DFT results

[DFT (PBEsol)] Sn4Ge3Si3 (space group Imm2, no. 44), -4.5% (001) biaxial strain, out-of-plane dimension fixed: density of states within about 0.2 eV of the Fermi level = 0.104 states/eV per atom, energy relative to the unstrained cell = 52.19 meV/atom, mean in-plane stress, positive in tension = -7.624 GPa